First-principles data

C4H3N3 (Pc, No. 7), at 1.5 GPa | SCAN | theoretical band gap 4.49 eV
NaLi2AcP2 (P-3m1, No. 164), +1.6% uniaxial strain along [0001] | DFT (r2SCAN) | V/N 20.4 Å^3/atom
Ti2NbSn (Cmcm, No. 63) | MACE-MPA-0 (machine-learned potential) | Hill-averaged shear modulus GH 58.76 GPa | E_VRH 153.5 GPa | Poisson's ratio from the Hill-averaged bulk and shear moduli 0.306 | longitudinal wave velocity of the polycrystalline aggregate 5.446 km/s | isotropic aggregate VS 2.878 km/s | Debye temperature from elastic constants 365.6 K
Zr3Ti3Ga2 (P-6m2, No. 187) | MACE-MPA-0 (machine-learned potential) | V/N 18.5 Å^3/atom
InAlBAs3 (Pm, No. 6), Pm order with 67% unlike pairs | DFT (r2SCAN) | V/N 21.3 Å^3/atom
Ta3Ru4Zn (R-3m, No. 166) | DFT (PBEsol) | B0 263 GPa
oxygen (P42/mnm, No. 136), at 6 GPa | sX-LDA (remark: doubtful: the result may have an error that comes from the set-up or the analysis) | energy at which optical absorption first reaches 10 per micrometre 9.197 eV | reflectance at 589 nm 3.194 % | n at 589 nm 1.435 | n at 193 nm 1.521; vs experimental value: O2 (solid) at ambient pressure: refractive index = 1.25 (4 K)
O3-type sodium cobalt oxide, +1% uniaxial strain along [1-100], other dimensions held | WC (remark: doubtful) | mh* (harmonic average over directions) 4.553 m0
Ge5STe4 (R-3m, No. 166) | AM05 | formation energy per atom -0.08 eV/atom
YTaN2O (Pmc21, No. 26), at 5 GPa | DFT (r2SCAN) | V/N 12.7 Å^3/atom
Sc2Ag (I4/mmm, No. 139) | DFT (PBEsol) | DOS near EF (about ±0.2 eV) 1.916 states/eV per atom | Fermi velocity averaged over the Fermi surface 1.962 10⁵ m/s
Sb2NaTe4 (P3m1) | OFR2 | theoretical band gap 0.00 eV
ZrAgSn (P-62m, No. 189), on the lattice of ZrAgAl | DFT (PBEsol) | theoretical band gap 0.00 eV
C12H10Cl2CdN2O4 (P-1, No. 2) | SevenNet-l3i5+D3(BJ) (machine-learned potential) | Hill-averaged shear modulus GH 7.12 GPa | E_VRH 19.06 GPa | Poisson's ratio from the Hill-averaged bulk and shear moduli 0.339
Mg2BeZn2Te5 (I-4m2, No. 119) | DFT (r2SCAN) | mh* (harmonic average over directions) 0.374 m0
Ti2PtSiGe (I4/m, No. 87) | DFT (PBEsol) | longitudinal wave velocity of the polycrystalline aggregate 5.849 km/s | isotropic aggregate VS 3.272 km/s | Debye temperature from elastic constants 440.2 K